Calculated properties

Compound  Space group  Theory  Average electron effective mass [m₀]
orthorhombic CaCu2GeS4  #23  PBEsol+D3(BJ)  0.21